DFT results

When interstitial Si near the interface of SiO2 on Si3N4 (2.3 Å into the amorphous Si3N4 from interface 1, bonded to 2 N at charge +2, bonded to 1 N + 3 Si at charge -2, Fermi level at the VBM of amorphous Si3N4, against Si) is calculated with r²SCAN (remark: one site in one model; includes a wider rearrangement of the stack; not checked against measurements), the defect formation energy E_f for q = -1 is 4.81 eV.
When the band of the antisymmetric C-H stretch of CH3 bonded to O (2 modes per cell) at the reacting site after the step O-H* + SiMe3(OMe) → O-SiMe2(OMe)* + CH4 on α-cristobalite SiO₂(101) slab bearing 4.9 single silanols (≡Si-OH) per square nanometer of surface (1.6 nm² supercell) is calculated with rev-vdW-DF2 (remark: such values missed their lab check in r2SCAN+rVV10; the product may have lower forms), the intensity-weighted centroid of the harmonic frequencies is 3009 cm⁻¹.
When a Si vacancy with added 3 H (charge -1; 3.3 Å into the Si from the interface; nearest its centre are H at 1.1 Å, H at 1.1 Å and H at 1.1 Å) in a stack of SiO₂-covered Si(001) (model #3) is calculated with PBEsol on HSE06 geometries (remark: atoms' shifts narrowly missed their lab check; one small model of the interface), the Si 2p ΔBE due to the defect (initial state, single atom, r = 2.3 Å from the defect centre) is -0.57 eV, the initial-state Si 2p BE shift due to the defect for the atom with the lower of 2 distinct values 2.5 Å from its center is -1.10 eV, the defect-induced initial-state Si 2p binding-energy shift for one atom 2.5 Å from the defect center (higher-valued of 2 site types at that distance) is -0.58 eV, the Si 2p ΔBE due to the defect (initial state, single atom, r = 2.6 Å from the defect centre) is -0.60 eV, the Si 2p ΔBE due to the defect (initial state, single atom, r = 3.4 Å from the defect centre) is -0.23 eV and the Si 2p ΔBE due to the defect (initial state, single atom, r = 3.8 Å from the defect centre) is -0.28 eV.
We ran HSE on Re on Nb's site in ferroelectric LiNbO3 [R3c] and found that its zero-phonon energy for hole capture at a centre of charge +1 is 3.00 eV, its Franck–Condon relaxation energy on hole trapping by the +1 charge state is 1.08 eV, its average vibrational quantum for hole capture by a center of charge +1 is 88 meV, its lower limit on the Huang–Rhys factor for hole capture by a center of charge +1 is 12.2, its classical barrier for nonradiative hole capture in charge state +1 is 0.86 eV and its emission peak energy for radiative hole capture in charge state +1 is 1.92 eV.
We ran B3LYP-D4/C-PCM on Si–O bond cleavage in Si(OH)₃-OSi(OSiH₃)₃ (a cluster model of SiO₂) by OH⁻ in aqueous solution (with 3 extra explicit water molecules and 1 M etchant, via an associative route) (remark: this method missed its lab check) and found that its increase in Gibbs energy at 25 °C across the pair of points setting the barrier in ωB97M-V is 74.3 kJ mol⁻¹.
When the reaction of adsorbed SiCH₃ with adsorbed H to give adsorbed CH₄ and adsorbed Si on the (110) surface of CoSi₂ terminated by both Co and Si is calculated with rev-vdW-DF2 (remark: not checked against measurements), the reaction energy with each species adsorbed separately is 0.59 eV.
When the gas-phase ion-pair formation e⁻ + Mo(C2Me2)(CO)5 → Mo(CO)5⁻ + MeC≡CMe⁺ + e⁻ (C2Me2: 2-butyne) is calculated with ωB97M-V//ωB97X-D3(BJ) (remark: not checked against measurements), the thermochemical onset at 0 K is 8.54 eV.
When the initial complex of Ta(CH₃)₂I₃ with Al(CH₃)₃ on the gas-phase ligand-exchange pathway to Ta(CH₃)₃I₂ + Al(CH₃)₂I (spin-zero state) is calculated with ωB97X-D3(BJ), the aluminum–iodine distance for the bond that the reaction forms is 2.89 Å and the Mayer bond order (MBO) of the Al–I bond created during the reaction is 0.30.
We ran RPBE at r2SCAN's lattice on the Si-N pair (Si_Al–N_O) in theta-Al₂O₃ (C1-symmetric defect at the 3-fold O site, q = +1) and found that its average distance between the defect Si atom and 3 neighboring O atoms is 1.662 Å and its bond length r(N–Si) in the defect centre is 1.717 Å.
When polar orthorhombic ZrO₂ (space group Pca2_1) with 3.12% of the cations replaced by Sr and 6.25% by Nb (zero pressure, one Zr₂₉Nb₂SrO₆₄ SQS) is calculated with r²SCAN (remark: not checked against measurements), the mean optical dielectric constant is 5.09.
We ran RPBE on r2SCAN geometries on W dissolved in hexagonal HfB₂ [P6/mmm, no. 191] (chemical potentials bounded by the elemental phases or spontaneous vacancy formation, competing compounds not considered) (remark: not checked against measurements; may not be converged with the cell's size; this route is in doubt) and found that its equilibrium activation energy for diffusion by the interstitial mechanism, relative to its most stable site (Hf-rich limit) is 12.70 eV and its equilibrium activation energy for diffusion by the interstitial mechanism, relative to its most stable site (B-rich limit) is 15.63 eV.
We ran r²SCAN on a (0001) slab of hexagonal TaSi₂ [P6₂22, no. 180] (C40-structured slab, 19.7 Å thick, geometry optimized in a 1×1 cell, split between planes separated by 2.19 Å, both faces ending in tantalum and silicon, tantalum atom 2.27 Å inward from the outermost atom) and found that its outward displacement from the ideal bulk position is 0.00 Å, its in-plane shift Δr_∥ from the bulk lattice site is 0.00 Å, its net Bader charge is 0.96 e and its nearest Ta–Si separation is 2.597 Å.
When an O atom (bonded to 4 Zn; 3.21 Å from the defect) at an O vacancy (charge 0; the missing O was bonded to 5 Zn; nearest metals Zn at 1.9 Å, Zn at 2.0 Å, Zn at 2.1 Å, Zn at 2.4 Å and Zn at 2.6 Å) in amorphous Ga-Zn oxide (Ga:Zn = 1:5) is calculated with HSE06 on r2SCAN geometries (remark: such values missed their lab check; a learned potential made the glass), the ¹⁷O C_Q is 3.13 MHz.
When vanadium substituting for Al in 2H-AlN (charge -1, spin 3/2, about C1 symmetry, nucleus: Al with 4 N at 1.84 to 1.91 Å, 3.14 Å from the atom with the most spin) is calculated with HSE, the ²⁷Al nuclear quadrupole coupling constant (NQCC) is -4.79 MHz, the η is 0.60, the Voronoi spin population of the atom is 0.011 electrons, the N_s↑ − N_s↓ in the atom's PAW sphere is 0.002 electrons, the p-orbital spin population in the atom's PAW sphere is 0.003 electrons and the d contribution to the site's PAW-sphere spin magnetisation is 0.002 electrons.
When B substituting for Mg (B_Mg) in cubic MgO [Fm3̄m, no. 225] (spin magnetic moments of 0 and 1 μB in charge states +1 and 0, respectively) is calculated with r²SCAN (remark: from an extrapolated curve; such barriers missed their lab check, and real ones can be far lower), the classical activation energy for electron capture at charge +1, from the CC diagram is 0.11 eV, the activation barrier for capture of an electron at charge +1, Marcus model is 0.11 eV and the hole capture barrier from Marcus theory (initial charge state 0) is 1.11 eV.
When a C atom (bonded to 3 H and C; one of 2 alike) of intact adsorbed iPrOH on clean GaN(101̄0) surface (adsorption density 1.01 nm⁻²) is calculated with r2SCAN ΔSCF on r2SCAN+rVV10 geometries (remark: not checked against measurements; at best metastable, as a reacted form is lower), the C 1s BE shift relative to C bonded to 3 H and C in isolated gas-phase IPA, 2-atom average is -0.65 eV, the initial-state part of the C 1s shift (relative to C bonded to 3 H and C in gaseous iPrOH, a mean over 2 such atoms) is 0.68 eV and the final-state (screening) part of the C 1s shift (relative to C bonded to 3 H and C in gaseous iPrOH, a mean over 2 such atoms) is -1.33 eV.
We ran HSE06 on r2SCAN geometries on a Zn atom (bonded to 4 O at 1.91 to 2.01 Å) in amorphous In-Zn mixed oxide with a molar In-to-Zn ratio of 1:1 (sample 5, generated by quenching, no defect introduced) (remark: such values missed their lab check; a learned potential made the glass; the sign means little, as η is near 1) and found that its C_Q(⁶⁷Zn) is -14.2 MHz.
When a Cl atom (in Cl3Ti; bonded to Ti; one of 2 alike) of reacted TiCl4 (split into Cl3Ti (on In and O) and Cl (on In)) on bare bixbyite In2O3(111) (coverage 0.56 per nm²) is calculated with r2SCAN+rVV10 (remark: other products may be lower), the Cl-Ti bond distance is 2.27 Å and the height h above the top non-H atom of the adsorbate-free slab is 2.2 Å.
When Re substituting for Si (Re_Si) in β-Si₃N₄ (charge +2, spin 1/2, about Cs symmetry, nucleus: N with 2 Si at 1.79 Å and 1 Re at 1.87 Å, 1.87 Å from the atom with the most spin) is calculated with DD-PBE0 on HSE06 geometries, the ¹⁴N isotropic hyperfine coupling constant is 4.76 MHz, the ¹⁴N anisotropic hyperfine constant b (A∥ = a + 2b) is 9.23 MHz, the ¹⁴N NQCC is -1.57 MHz and the Voronoi spin population of the atom is 0.165 electrons.
When the gas-phase conversion of SiH₃N(CH₃)₂ to SiH₂BrN(CH₃)₂ via protonolysis by HBr with release of H₂ is calculated with transition-state theory with Eckart tunneling on ωB97M-V//ωB97X-D3(BJ) (remark: this method missed its lab check on rates), the log10 rate constant (cm3 molecule-1 s-1, 100 °C, high-P limit) is -28.4, the log10 rate constant (cm3 molecule-1 s-1, 200 °C, high-P limit) is -25.3, the log10 rate constant (cm3 molecule-1 s-1, 300 °C, high-P limit) is -23.2 and the log10 rate constant (cm3 molecule-1 s-1, 400 °C, high-P limit) is -21.7.
When the band of the Al-N stretch of N bonded to Al and two C (mixed with the symmetric N-C stretch of CH3 bonded to N; one mode per cell) at the reacting site after the step SiMe3(NMe2) → SiMe3* + NMe2* on bare aluminum (111) substrate (1.1 nm² supercell) is calculated with GGA-PBEsol (remark: such values missed their lab check in r2SCAN+rVV10; the product may have lower forms), the harmonic frequency ω is 559 cm⁻¹.
When a dangling bond of N3≡Ga• type near the GaN(11̄00)/SiO₂ interface (0.7 Å into the GaN from interface 2, total charge 0, reaction: Ga• + H2O → Ga-OH + H) is calculated with r²SCAN (remark: one path at one site in one model; a doubtful saddle; no saddle lies above both ends; not checked against measurements), the energy of the transition state relative to the final state is 0.00 eV.
We ran ωB97M-V/C-PCM//B3LYP-D4 on ZrO₂ etching in water (cluster Zr(OH)₃-OZr(OH)₃, Zr-O bond broken by 2 HF) (route starting with metal binding of the new group, in 1 M pre-associated etchant with 3 extra explicit solvent waters) (remark: this method missed its lab check; the metal has fewer neighbors than in many solids, so may react far more easily than its film; the metal may hold too few waters; ωB97M-V's barriers on metals are below measured ones; forms with a further bridge, which can be much lower, were left out) and found that its log10 of the pseudo-first-order Eyring rate constant per bond in s⁻¹ at 25 °C and 1 mol/L preassociated etchant is 1.1.
We ran r²SCAN on La-doped polar orthorhombic HfO₂ (Pca2₁) with La on 6.25% of cation sites and charge-compensating vacancies on 1.56% of O sites ((111) film biaxially strained by +1%, one Hf₃₀La₂O₆₃ SQS, P reversal in 32 f.u., lowest path found, path unconstrained) (remark: not checked against measurements) and found that its ferroelectric switching barrier is 55.5 meV per formula unit.
When an extra Rh atom in amorphous silicon oxycarbide with 9% C and no H (charge 0, mean over cells) is calculated with HSE06 on r2SCAN geometries (remark: not checked against measurements; the glass is a bond-switching model), the overall barrier to travel 10 Å from the most stable position is 2.06 eV.
When an In atom (neighbours O at 2.09, 2.12, 2.20, 2.22 and 2.44 Å; nearest metal In at 3.17 Å; 4.61 Å from the defect) at an O vacancy holding one H (charge 0; as H on metal; the missing O was bonded to 2 Ga and 1 Zn; nearest metals Zn at 1.8 Å, Ga at 2.0 Å, Ga at 2.8 Å, Ga at 3.7 Å and Ga at 4.0 Å) in low-density a-InGaZnO₄ (ρ = 5.24 g/cm³) is calculated with HSE06 on r2SCAN geometries (remark: not checked against measurements; a learned potential made the glass; this method's Ga and In couplings were 30 to 70% too small in two measured radicals; the isotropic part lacks core polarization; this form is never the stable one in HSE06), the A_iso(¹¹⁵In) is 29.8 MHz, the principal value of A(¹¹⁵In) with the smallest magnitude is 29.6 MHz, the middle eigenvalue of the In-115 hyperfine matrix (ordered by magnitude) is 29.7 MHz and the strongest principal hyperfine coupling to the indium-115 nucleus is 30.3 MHz.
When interstitial H in amorphous In-W-O with an In/W atomic ratio of 5/1 (165-atom cell, configuration 1) is calculated with DD-PBE0 + transition-state theory with r2SCAN prefactors (remark: a learned potential made the glass; the activation energy is too high, to judge by measurements on In-Ga-Zn oxides), the log10 of the defect diffusion coefficient in cm²/s at 100 °C, with the Fermi level at the CBM and trapping at charge -1 is -22.5, the log10 of the defect diffusion coefficient in cm²/s at 200 °C, with the Fermi level at the CBM and trapping at charge -1 is -18.0, the log10 of the defect diffusion coefficient in cm²/s at 300 °C, with the Fermi level at the CBM and trapping at charge -1 is -15.0 and the log10 of the defect diffusion coefficient in cm²/s at 400 °C, with the Fermi level at the CBM and trapping at charge -1 is -12.9.
When a Ga atom (with a share of the trapped electrons; neighbours O at 1.86, 1.88 and 1.90 Å; nearest metal Ga at 2.43 Å; 4.04 Å from the defect) at interstitial H (charge -1; as a hydroxyl; nearest metals Ga at 2.5 Å, Ga at 2.5 Å, Ga at 2.6 Å, Ga at 3.0 Å and Ga at 3.1 Å) in amorphous Ga-Zn mixed oxide with a molar Ga-to-Zn ratio of 2:1 is calculated with HSE06 on r2SCAN geometries (remark: such values missed their lab check; a learned potential made the glass; metals trap two of the electrons; includes a lasting rearrangement of the glass), the ⁷¹Ga C_Q is 16.4 MHz and the quadrupole asymmetry parameter η is 0.38.
We ran r²SCAN on GaSb [F-43m] (in tension along [210], other stresses relaxed) and found that its energy relative to the unstrained structure at 1% tensile strain is 0.7 meV atom⁻¹, its energy relative to the unstrained structure at 2.5% tensile strain is 4.3 meV atom⁻¹, its energy relative to the unstrained structure at 5% tensile strain is 16.7 meV atom⁻¹, its energy relative to the unstrained structure at 7.5% tensile strain is 36.4 meV atom⁻¹, its energy relative to the unstrained structure at 10% tensile strain is 62.4 meV atom⁻¹ and its energy relative to the unstrained structure at 12.5% tensile strain is 93.5 meV atom⁻¹.
We ran PBEsol ΔSCF on r2SCAN+rVV10 geometries on an N atom (in C6H18HfN3; bonded to 2 C and Hf, and to Ta of the surface; one of 2 alike) of the adsorbed product of the step Hf(NMe2)4 → Hf(NMe2)3* + NMe2* on bare Ta(110) (coverage 0.81 per nm²) (remark: its lab check passed, but had no case like this; the product may have lower forms) and found that its N 1s core-level binding energy relative to E_F (calibrated against one experimental peak) is 398.83 eV.
When the surface step Hf(NH₂)Cl* + H* → Hf(NH₂)* + HCl* on the Hf/N-terminated (100) face of HfN is calculated with harmonic transition-state theory on r2SCAN+rVV10//rev-vdW-DF2 (remark: the same calculation in rev-vdW-DF2 missed its lab check on barriers; the saddle is only one stage's, and another may be higher; freeing the products takes more than this barrier; DFT didn't follow the whole path; a reactant or product has no intact minimum), the lg(k_f/s⁻¹) at 200 °C, site-normalised, unit coverages is -29.7, the lg(k_f/s⁻¹) at 300 °C, site-normalised, unit coverages is -22.1 and the lg(k_f/s⁻¹) at 400 °C, site-normalised, unit coverages is -16.7.
When a shorted capacitor of polar (Pca21) Hf0.5Zr0.5O2 (001) between Ti-ended TiN(111) electrodes (8 cation planes thick, ordered alloy, rock-salt TiN strained to fit the film, abrupt single-domain model, polarization counted from cubic fluorite, with Al in place of the metal of the electrode's first plane at its top interface, polarized away from the top interface) is calculated with HSE06 band edges on the r2SCAN+rVV10 line-up (remark: this method missed its lab check; the film became distorted at an interface), the electron Schottky barrier height with polarization pointing away from the interface is 1.23 eV, the Schottky barrier for electrons Φ_Bn (P toward the contact) is 0.80 eV, the Φ_p (P pointing away from the interface) is 4.50 eV and the Schottky barrier for holes Φ_Bp (P toward the contact) is 4.94 eV.